First-principles data

PBEsol predicts that ordered Sn0.4Ge0.6S0.4Te0.6 in Cm (remark: doubtful: the gap is so narrow that the bands may be inverted) has a hole conductivity effective mass (directional harmonic mean) of 0.104 m₀.